When adsorbed CH3CH(CH3)OH on Ru(0001) bearing 1.3 preadsorbed 1,1,1,5,5,5-hexafluoroacetylacetonate (hfac) groups per nm² (1.59 nm² cell, hfac: hexafluoroacetylacetonate) is calculated with rev-vdW-DF2, the adsorbate net charge from Bader charge analysis is 0.14 e, the work-function difference between the surface with and without the adsorbate is -0.29 eV and the highest-frequency harmonic mode of the adsorbate is 3041 1/cm.